Calculated properties

Mo₂Ta₂CN₃ in P3m1, No. 156, neutral missing N atom (V_N) (site 2 of 3), 32-atom cell | GGA-PBEsol | density of states within about 0.4 eV of the Fermi level: 0.388 states/eV per atom
Ti2CuAl in Pmmm | WC | density of states within about 0.4 eV of the Fermi level: 0.945 states/eV per atom
BaLaCuBO5 in P4bm | GGA-PBEsol | density of states within about 0.4 eV of the Fermi level: 0.096 states/eV per atom
Cd₂SSe in R3̄m, No. 166 | WC | density of states within about 0.4 eV of the Fermi level: 0.124 states/eV per atom
Ga₃P₂Sb in P3m1, No. 156, neutral missing P atom (V_P) (site 2 of 2), 24-atom cell | GGA-PBE | density of states within about 0.4 eV of the Fermi level: 0.139 states/eV per atom
Nb4CP3 in P3m1, neutral Nb vacancy (site 7 of 8), 48-atom cell | r2SCAN+rVV10 | density of states within about 0.4 eV of the Fermi level: 0.414 states/eV per atom
NbSi₄C₅ in Cm, No. 8, substitutional N impurity at the C site (N_C) (next to 4 Si), 1 in 25 | r2SCAN meta-GGA | density of states within about 0.4 eV of the Fermi level: 0.203 states/eV per atom
In in Fm3̄m, No. 225 | revPBE | density of states within about 0.4 eV of the Fermi level: 0.511 states/eV per atom
Nb₂VSnO₈ in Imm2, No. 44 | LAK | density of states within about 0.4 eV of the Fermi level: 0.271 states/eV per atom | spin polarisation near the Fermi level: 64.08 % | largest spin moment on one atom: 2.227 μB
Li₃Al₂ in R3̄m, No. 166, substitutional Zn impurity at the Al site (Zn_Al), 25% Zn | rSCAN | density of states within about 0.4 eV of the Fermi level: 0.229 states/eV per atom
TaVN2 in P3 | r2SCAN meta-GGA | density of states within about 0.4 eV of the Fermi level: 0.281 states/eV per atom
Hf3VSe8, sheet | GGA-PBE (remark: doubtful) | density of states within about 0.4 eV of the Fermi level: 0.433 states/eV per atom
rutile VO2 in P42/mnm, Bi substituting for V, 1 in 8 | GGA-PBEsol | density of states within about 0.4 eV of the Fermi level: 0.442 states/eV per atom | spin polarisation near the Fermi level: 69.98 % | net spin moment of the cell: 5.999 μB | largest spin moment on one atom: 0.805 μB
Ti3Ta3Al2C4 in P3m1, Nb substituting for Ti (site 3 of 3), 1 in 12 | GGA-PBEsol | density of states within about 0.4 eV of the Fermi level: 0.337 states/eV per atom
Ga2AlBi3 in P3m1, Tl substituting for Al, 1 in 4 | DFT-LDA | density of states within about 0.4 eV of the Fermi level: 0.109 states/eV per atom
YB₆ in Pm3̄m, No. 221, neutral missing Y atom (V_Y), 28-atom cell | GGA-PBE | density of states within about 0.4 eV of the Fermi level: 0.062 states/eV per atom
TiCuAl3 in P3m1 | GGA-PBEsol | density of states within about 0.4 eV of the Fermi level: 0.570 states/eV per atom
TaMoS₄ in P3̄m1, No. 164, substitutional Sb impurity at the Ta site (Sb_Ta), 1 in 6 | DFT-LDA | density of states within about 0.4 eV of the Fermi level: 0.287 states/eV per atom
Ti₈Si₇Ge in C2/m, No. 12 | DFT-LDA | density of states within about 0.4 eV of the Fermi level: 0.597 states/eV per atom
Hf₂S₂SeTe in P3m1, No. 156, neutral Li at an interstitial site (Liᵢ), 24-atom cell | r2SCAN meta-GGA | density of states within about 0.4 eV of the Fermi level: 0.276 states/eV per atom
Pt₃Fe in P4/mmm, No. 123 | GGA-PBEsol | density of states within about 0.4 eV of the Fermi level: 0.978 states/eV per atom | largest spin moment on one atom: 3.299 μB; vs measured: Pt3Fe (Pm-3m): ordered moment 3.3 μB (for Fe)
ZrSc₇N₈ in Fm3̄m, No. 225 | GGA-PBE | density of states within about 0.4 eV of the Fermi level: 0.102 states/eV per atom | energy of mixing from ScN and ZrN in the Fm-3m structure: -32.81 meV/atom
La2Mg17 in R-3m, Lu substituting for La, 1 in 4 | GGA-PBEsol | density of states within about 0.4 eV of the Fermi level: 0.464 states/eV per atom
LaRuSi in P4/nmm, No. 129 | r2SCAN meta-GGA | density of states within about 0.4 eV of the Fermi level: 0.653 states/eV per atom